DFT results

Compound, Space group, Method, Formation energy per atom [eV per atom]
CsAuSiS3, C2/m, r2SCAN+rVV10, -0.9